We ran PET-MAD-S 1.6 (machine-learned potential) on Ge4S5TeSe2 (Cm) and found that its atomic volume is 21.5 Å³/atom.

We ran GFN1-xTB (tight binding) on GeSi2N4 (Cc) (-0.75% biaxial strain in the (001) plane) and found that its energy difference ΔE with respect to the unstrained lattice is 1.343 meV per atom and its mean in-plane stress σ∥ (positive = tensile) is -2.670 GPa.

When cubic K2SnBr6 (Fm-3m) (-1.6% biaxial strain in the (001) plane) is calculated with SevenNet-0 (machine-learned potential), the energy difference ΔE with respect to the unstrained lattice is 0.742 meV per atom and the mean in-plane stress σ∥ (positive = tensile) is -0.222 GPa.

When Nb2CN (P4/mmm) (under +4.5% shear between [001] and [110]) is calculated with DFT-PBEsol, the Fermi-surface average of vF is 7.582 10⁵ m/s.